With r²SCAN, we obtain for ScGa3O6 (space group Ia-3) a density of 5.57 g/cm³, an energy above the lowest-energy combination of other phases of 81 meV per atom and a cohesive energy E_c of 5.41 eV per atom.
With r2SCAN with spin-orbit coupling in second variation, we obtain for CoMnCr₂Te₆ (space group #162) an orbital moment m_L of the most magnetic atom calculated with r²SCAN of 0.029 μB.
Calculations on LaYO₃ (space group #73) with r²SCAN yield a bulk modulus B of 130 GPa.
With r2SCAN+U, we obtain for CoSc2ZrO6 (space group Ibca) a volume of 11.9 Å³ per atom.
With a learned potential, quasi-harmonic to first order, on a structure that the potential relaxed and DFT didn't, we obtain for MgWN₂ (space group #160) an α_L (directional avg., 300 K, ML potential) of 5.1 ppm/K, a mean linear thermal expansion coefficient from 300 to 1000 K predicted by a machine-learning potential of 6.6 ppm/K, a thermodynamic Grüneisen parameter at 300 K computed with a machine-learned interatomic potential of 1.41, a MLIP-predicted isochoric thermal pressure coefficient at 300 K of 4.08 MPa/K, a lattice thermal expansion coefficient (1/a)(da/dT) at 300 K with an ML potential of 5.0 ppm/K and a b-axis CTE at 300 K (ML potential) of 5.0 ppm/K.
With r2SCAN+rVV10, we obtain for Bi₂MnHfS₆ (space group #31) a ΔH_f of -0.96 eV per atom.
With r2SCAN+rVV10, we obtain for Fe₃TaSe₅ (space group #7) a maximum atomic magnetic moment μ_max of 3.01 μB, a magnetization of 0.00 T and an energetic preference for ferromagnetism over the lowest-lying alternative ordering of -184 meV per magnetic atom.
Calculations on Bi (space group R-3) with r2SCAN+rVV10 yield a ΔH_f of 0.07 eV per atom.
Calculations on a GaTi₂SbO₈(010) slab (space group #71) with r²SCAN yield a surface formation energy of 1.08 J/m^2.
Calculations on Mn₄SiB₂ (space group #65) with r²SCAN yield a density of 6.16 g/cm³, an energy above the lowest-energy combination of other phases of 124 meV per atom, a cohesive energy E_c of 4.57 eV per atom and a total density of states (TDOS) at E_F of 0.43 per eV per atom.
With r²SCAN, we obtain for ScZrN (space group #74) a ΔH_f of -1.38 eV per atom.
Calculations on Sr₂₇Se₂₀S₆ (space group #71) with r2SCANh yield a net magnetic moment μ of 0.00 μ_B/atom.